1. Al2In4N5Sb (P3m1, no. 156): DFT (LDA) (remark: doubtful: it includes the strain energy of another functional's geometry) ΔHf -0.50 eV/atom
2. Zr3MnO8 (R-3m, no. 166): hybrid DFT (HSE06) max. atomic spin moment ms 3.124 μ_B, median optical transition energy 7.811 eV
3. wolframite-type MoMnO4: DFT (r2SCAN) (remark: not the ground state) ΔHf -2.21 eV/atom; vs observed: MoMnO4 (C2/m): formation enthalpy -284.8 kcal/mol, or -2.058 eV/atom (298 K, solution calorimetry)
4. Bi2Ba (C2/m, no. 12): BEEF-vdW (remark: doubtful) DOS near EF (about ±0.2 eV) 0.433 states/eV per atom
5. ZrSi4C5 (P3m1, no. 156): GW (G0W0@r²SCAN) calculated bandgap energy 1.56 eV
6. CaBaPH (P6_3mc, no. 186): DFT-PBEsol electron band mass 1.74 m_0
7. Ti2CoPd (P4/mmm): EAM (force field) VRH shear modulus G 36.48 GPa, VRH-averaged elastic modulus E 100.4 GPa, C11 176.8 GPa, C12 91.90 GPa, C13 134.9 GPa, C33 156.5 GPa
8. C3H5N3O8 (Cmc2_1, no. 36), at 8 GPa: HSE06+D3(BJ) calculated bandgap energy 5.41 eV